Simulation summary

GdTaO4 (P2/c); r2SCAN meta-GGA; enthalpy of formation -3.51 eV/atom
Mn6Na5Sb4As2 (Cmm2, orthorhombic); r2SCAN meta-GGA; enthalpy of formation -0.50 eV/atom